We ran r2SCAN on orthorhombic TiSi2O6 in C222, orthorhombic (-1% biaxial strain in the (001) plane) and found that its calculated band-gap energy is 4.53 eV.

When rock-salt BN is calculated with rSCAN, the calculated band-gap energy is 1.36 eV. In experiments on BN (h-BN, P63/mmc), the band gap is 5.9 eV (approximate).

We ran HSE06 on a two-dimensional crystal of BiSb3Se2Te4 (+1.6% uniaxial strain in its plane, at right angles to a shortest lattice vector) and found that its calculated band-gap energy is 0.95 eV.

We ran HSE06@PBE on monoclinic ZrSi5N8 in Pm, monoclinic (-2.4% biaxial strain in the (100) plane, other dimensions held) and found that its calculated band-gap energy is 4.09 eV.

We ran PBEsol on GeSi5N8 in R-3m (at 3 GPa) and found that its calculated band-gap energy is 2.39 eV.

When tetragonal Al4Eu in I4/mmm, tetragonal is calculated with rev-vdW-DF2+U, the calculated band-gap energy is 0.00 eV.

When Ti2SnO6 in C2 (+2% biaxial strain in the (001) plane) is calculated with GW (G0W0@PBE), the calculated band-gap energy is 5.67 eV.

When trigonal AlIn2As2P in P3m1, trigonal (at 3 GPa) is calculated with SCAN, the calculated band-gap energy is 1.04 eV.